Q: What does LDA give for a neutral vacant Se site (VSe) (site 1 of 4) in TiMo3S4Se4 [P3m1, trigonal] (36-atom cell)?
A: The density of states within about 0.4 eV of the Fermi energy is 0.256 states/eV per atom.